trigonal BaMg₂N₂ (barium magnesium nitride) in P3̄m1, #164
functional: DFT (PBEsol)
lowest optical phonon frequency at Γ (imaginary shown as negative): 81.63 1/cm
isotropic average of the lattice thermal conductivity tensor at 300 K: 4.910 W m-1 K-1
κ_L perpendicular to c at 300 K: 5.743 W m-1 K-1
lattice thermal conductivity in the c direction at 300 K: 3.244 W m-1 K-1
average lattice thermal conductivity of the isotopically pure crystal at 300 K: 4.960 W m-1 K-1

trigonal Al₂Mg₂S₂Se₃ in P3̄m1, #164
functional: vdW-DF-C09
lowest optical phonon frequency at Γ (imaginary shown as negative): 37.08 1/cm

monoclinic LaBrClI in Pm, #6
functional: SevenNet-l3i5 (machine-learned potential)
lowest optical phonon frequency at Γ (imaginary shown as negative): 49.75 1/cm

orthorhombic Si₃GeO₈ in Pmmm, #47
functional: r2SCAN+D3(BJ)
lowest optical phonon frequency at Γ (imaginary shown as negative): 205.1 1/cm
average high-frequency dielectric constant: 3.409
n_∞ (orientational average): 1.846

tetragonal Zr₅Ni₃ intermetallic in P4/mmm, #123
functional: DFT (r2SCAN)
lowest optical phonon frequency at Γ (imaginary shown as negative): 49.64 1/cm

cubic dicobalt silicide in Fm3̄m, #225, +2% biaxial strain in (001), no Poisson relaxation
functional: DFT (r2SCAN)
lowest optical phonon frequency at Γ (imaginary shown as negative): 209.5 1/cm

triclinic Sc₂Ag₂SeSTe₂ in P1, #1, using the Ag₂In₂SeSTe₂ cell parameters
functional: DFT (PBEsol)
lowest optical phonon frequency at Γ (imaginary shown as negative): 25.81 1/cm

rhombohedral Hf₂ZnN (hafnium zinc nitride) in R3̄m, #166, +2.4% biaxial strain in (0001), no Poisson relaxation
functional: hybrid DFT (HSE06)
lowest optical phonon frequency at Γ (imaginary shown as negative): 112.3 1/cm

FeGaGe in F-43m
functional: DFT (LDA)
lowest optical phonon frequency at Γ (imaginary shown as negative): 197.3 1/cm

orthorhombic CdMgSSe in Pmc2₁, #26
functional: DFT (PBEsol)
lowest optical phonon frequency at Γ (imaginary shown as negative): 40.34 1/cm
average high-frequency dielectric constant: 5.449
n_∞ (orientational average): 2.334

hexagonal SrLiBi intermetallic in P6₃/mmc, #194
functional: DFT (LDA)
lowest optical phonon frequency at Γ (imaginary shown as negative): 49.61 1/cm

rhombohedral Ga₆InP₅As₂ in R3m, #160, uniaxial strain ∥ [112̄0]: -2.25%, transverse dimensions constant
functional: PET-OMat-S (machine-learned potential)
lowest optical phonon frequency at Γ (imaginary shown as negative): 31.61 1/cm

monoclinic ScLaNa₂SeS₃ in Pm, #6, (010) biaxial strain, ε = +1%
functional: DFT (r2SCAN)
lowest optical phonon frequency at Γ (imaginary shown as negative): 63.19 1/cm
average high-frequency dielectric constant: 5.266
n_∞ (orientational average): 2.295

monoclinic SnCdAu₂S₃Se in Cm, #8
functional: DFT (r2SCAN)
lowest optical phonon frequency at Γ (imaginary shown as negative): 16.75 1/cm

orthorhombic dipotassium oxide in Pnma, #62
functional: DFT (r2SCAN)
lowest optical phonon frequency at Γ (imaginary shown as negative): 70.82 1/cm
isotropic average of the lattice thermal conductivity tensor at 300 K: 1.164 W m-1 K-1
average lattice thermal conductivity of the isotopically pure crystal at 300 K: 1.165 W m-1 K-1

monoclinic Cs₂KSc₃Te₆ (cesium potassium scandium telluride) in C2/m, #12
functional: PET-MAD-S 1.6 (machine-learned potential)
lowest optical phonon frequency at Γ (imaginary shown as negative): 54.74 1/cm

orthorhombic In₂Al₃As₃Bi₂ in Imm2, #44
functional: SevenNet-0 (machine-learned potential)
lowest optical phonon frequency at Γ (imaginary shown as negative): 29.27 1/cm

hexagonal close-packed argon, pressure: 8 GPa
functional: rVV10
lowest optical phonon frequency at Γ (imaginary shown as negative): 83.53 1/cm

orthorhombic Y₂Ni₂Si (yttrium nickel silicide) in Immm, #71
functional: DFT (PBEsol)
lowest optical phonon frequency at Γ (imaginary shown as negative): 135.7 1/cm
electron-phonon mass enhancement parameter λ: 0.524
electronic MFP λ_e (T = 300 K): 3.139 nm

AgTlI4 in I-4, at 3 GPa
functional: DFT (r2SCAN)
lowest optical phonon frequency at Γ (imaginary shown as negative): 32.56 1/cm

cubic Zr₃P₄ (zirconium phosphide) in I4̄3d, #220
functional: hybrid DFT (HSE06)
lowest optical phonon frequency at Γ (imaginary shown as negative): 123.0 1/cm

orthorhombic Ga₂SrSe₂Te₂ in Cccm, #66
functional: DFT (PBEsol)
lowest optical phonon frequency at Γ (imaginary shown as negative): 36.42 1/cm

orthorhombic Zr₂CaTeO₈ in Cmmm, #65
functional: MACE-MPA-0 (machine-learned potential)
lowest optical phonon frequency at Γ (imaginary shown as negative): 93.35 1/cm

tetragonal NbNi₄Al₅ intermetallic in P4/mmm, #123
functional: MACE-MPA-0 (machine-learned potential)
lowest optical phonon frequency at Γ (imaginary shown as negative): 86.35 1/cm

GaAl2P2As in I-4m2
functional: PBEsol+D3
lowest optical phonon frequency at Γ (imaginary shown as negative): 89.39 1/cm

tetragonal MgLa₂Y intermetallic in P4mm, #99
functional: DFT (PBEsol)
lowest optical phonon frequency at Γ (imaginary shown as negative): 66.37 1/cm

NbMoPt4 in Pmmm
functional: DFT (r2SCAN)
lowest optical phonon frequency at Γ (imaginary shown as negative): 75.13 1/cm

cubic Sc₆SiGeC₂ in Fm3̄m, #225, (001) biaxial strain, ε = -1.6%
functional: DFT (PBEsol)
lowest optical phonon frequency at Γ (imaginary shown as negative): 81.22 1/cm

orthorhombic CClN in Pmmn, #59
functional: DFT (LDA)
lowest optical phonon frequency at Γ (imaginary shown as negative): 84.20 1/cm

tetragonal ScAu₂Si₂ (scandium gold silicide) in I4/mmm, #139
functional: DFT (r2SCAN)
lowest optical phonon frequency at Γ (imaginary shown as negative): 31.27 1/cm

orthorhombic MgCd₂Zn₂Se₅ (magnesium cadmium zinc selenide) in Imm2, #44
functional: DFT (r2SCAN)
lowest optical phonon frequency at Γ (imaginary shown as negative): 37.01 1/cm
isotropic average of the lattice thermal conductivity tensor at 300 K: 5.810 W m-1 K-1
average lattice thermal conductivity of the isotopically pure crystal at 300 K: 5.968 W m-1 K-1

tetragonal NiCuSn₄ intermetallic in P4/mmm, #123
functional: hybrid DFT (HSE06)
lowest optical phonon frequency at Γ (imaginary shown as negative): 64.66 1/cm